Computed values

crystal  symmetry  system  theory  result
In2PSb  I-42d  (101) slab  r²SCAN  surface energy 0.68 J/m²
V7W2Mo2  C2/m  (010) surface  r²SCAN  surface energy 2.85 J/m²
CuSScSe  P3m1  -  r²SCAN  energy of formation -1.38 eV per atom
manganese aluminum germanide (Mn2AlGe)  I4mm  -  r²SCAN  energy of formation -0.12 eV per atom
VFeCoGa intermetallic  F-43m  -  r²SCAN  density 8.24 g/cm³; energy above competing phases 22 meV/atom; cohesive energy 4.46 eV/atom; states at Fermi level 0.35 per eV per atom
sodium tin bromide (Na2SnBr4)  Cmmm  -  HSE  computed least direct gap 3.54 eV
CaPdSn intermetallic  Pnma  -  r²SCAN  density 6.48 g/cm³; energy above competing phases -42 meV/atom; cohesive energy 3.99 eV/atom; states at Fermi level 0.37 per eV per atom
barium cadmium arsenide (Ba2CdAs2)  Cmc21  -  HSE06+D3  computed band gap 1.18 eV
Fe7Ga intermetallic  I4/mmm  -  r²SCAN  shear modulus 60 GPa; Young's modulus 160 GPa
LiO3Sb  R-3  -  r²SCAN  density 5.18 g/cm³; cohesive energy 4.35 eV/atom
CaRh3Ga2  P6/mmm  -  r²SCAN  net moment 0.00 μB per atom
copper beryllium gallium selenide (CuBeGaSe3)  Cm  (010) slab  r2SCAN+rVV10  surface energy 0.56 J/m²